{"compound": "AgSc(SO4)2", "space_group": "C2/m", "method": "r²SCAN", "computed Eg (direct) [eV]": 3.62}